Ca4O20Si4Sn3Ti (P-1) | DFT-r2SCAN | mean Bader charge (Ca): 1.65 e | mean Bader charge (Ti): 2.40 e | mean Bader charge (Sn): 2.65 e | mean Bader charge (Si): 3.31 e | mean Bader charge (O): -1.51 e
C2CuTh2 (I4/mmm) | DFT-r2SCAN | mean Bader charge (Th): 1.96 e | mean Bader charge (Cu): -0.23 e | mean Bader charge (C): -1.84 e
F12NiRh3Tl2 (R-3m) | r²SCAN+U | mean Bader charge (Tl): 0.92 e | mean Bader charge (Ni): 1.52 e | mean Bader charge (Rh): 1.56 e | mean Bader charge (F): -0.67 e
Ag3PtSr4 (Pmm2) | DFT-r2SCAN | mean Bader charge (Sr): 1.31 e | mean Bader charge (Pt): -1.71 e | mean Bader charge (Ag): -1.18 e